Computed values

| Crystal | Symmetry | System | Method | Remark | Result |
|---|---|---|---|---|---|
| B1 InSe | - | - | PBEsol+SOC | - | DOS near EF (about ±0.2 eV) 0.519 states/eV per atom; average band velocity magnitude at EF 8.162 10⁵ m/s |
| ZrTiSi2 | Pmm2 | pressure: 10 GPa | WC | - | DOS near EF (about ±0.2 eV) 0.503 states/eV per atom |
| CuIn3 | Immm | - | LDA | - | DOS near EF (about ±0.2 eV) 0.379 states/eV per atom |
| Pb2ZrTaO6 | P4/mmm | pressure: 12 GPa | PBEsol | - | DOS near EF (about ±0.2 eV) 0.409 states/eV per atom |
| Ni6BSi2 | P-62m | - | rSCAN | - | DOS near EF (about ±0.2 eV) 0.433 states/eV per atom |
| MnFeNi2 | I-4m2 | - | PBE | not the ground state | DOS near EF (about ±0.2 eV) 0.926 states/eV per atom; average band velocity magnitude at EF 2.442 10⁵ m/s; spin polarization ratio near the Fermi energy -15.75 %; highest spin magnetic moment among all atomic sites 2.951 μ_B |
| AuCd3 | Pm-3m | - | PBEsol | - | DOS near EF (about ±0.2 eV) 0.290 states/eV per atom; GH 11.90 GPa; E_VRH 34.14 GPa; C11 108.8 GPa; C12 77.00 GPa; C44 9.77 GPa |
| Hf2ZrSe3Te3 | P3m1 | (0001)-plane biaxial strain: +1% | LDA+SOC | - | DOS near EF (about ±0.2 eV) 0.245 states/eV per atom |
| CoCu3 | Pm-3m | - | r²SCAN | - | DOS near EF (about ±0.2 eV) 0.428 states/eV per atom; average band velocity magnitude at EF 5.031 10⁵ m/s; spin polarization ratio near the Fermi energy -43.46 %; highest spin magnetic moment among all atomic sites 1.740 μ_B |
| GeSi7 | R3 | (0001)-plane biaxial strain: -4.5% | LDA | - | DOS near EF (about ±0.2 eV) 0.174 states/eV per atom |
| MnFe5Co | Cm | (100)-plane biaxial strain: +1% | PBE | - | DOS near EF (about ±0.2 eV) 0.955 states/eV per atom; spin polarization ratio near the Fermi energy 41.46 %; highest spin magnetic moment among all atomic sites 2.463 μ_B; E(ε) − E(0) 2.794 meV per atom; mean in-plane stress (negative in compression) 3.578 GPa |
| C15 NbCr2 | Fd-3m | +2% biaxial strain in the (001) plane | WC | - | DOS near EF (about ±0.2 eV) 1.092 states/eV per atom |